Calculated properties

| Crystal | Space group | System | Functional | Remark | Result |
|---|---|---|---|---|---|
| AlPt | P4/nmm | - | PET-OMAD-S (machine-learned potential) | - | average volume per atom 14.6 Å^3/atom |
| AlIn<sub>3</sub>SbN<sub>3</sub> | Pmm2 | - | PET-OMAD-S (machine-learned potential) | - | isotropic shear modulus μ (Hill approximation) 37.37 GPa; Hill Young's modulus E<sub>H</sub> 99.60 GPa; polycrystalline Poisson's ratio ν (Hill average) 0.333; polycrystalline P-wave velocity 4.886 km s⁻¹; v<sub>t</sub> (polycrystal) 2.447 km s⁻¹; elastic Debye temperature θ<sub>D</sub> 313.0 K |
| Pb<sub>3</sub>GeO<sub>8</sub> | P-4m2 | - | r2SCAN | - | average volume per atom 14.6 Å^3/atom |
| La5Lu3O12 | Pm | - | r2SCAN | - | average volume per atom 14.5 Å^3/atom |
| BN | F-43m | +1% biaxial strain in the (111) plane | PBEsol | - | strain energy 3.701 meV/atom; direction-averaged in-plane stress σ<sub>ip</sub> (positive for tension) 10.13 GPa |
| Zn<sub>4</sub>Ni<sub>3</sub>Rh | P4/mmm | - | PET-OMat-S (machine-learned potential) | - | average volume per atom 12.5 Å^3/atom |
| CaPtAs2O8 | C2/m | - | PBEsol | - | elastic Debye temperature θ<sub>D</sub> 368.0 K |
| La3CuSnSe7 | P63 | -4.5% uniaxial strain along [11-20], other dimensions held | PET-MAD-S 1.6+D3(BJ) (machine-learned potential) | doubtful; without LO-TO splitting | top zone-centre optical mode 262 cm-1 |